Calculations on orthorhombic Y₃Ni₄As₄ [Immm, no. 71] with r2SCAN meta-GGA yield a B_0 of 125 GPa.
Calculations on monoclinic Y₃FeGe₃ [C2/m, no. 12] with r2SCAN meta-GGA yield a B_0 of 85 GPa.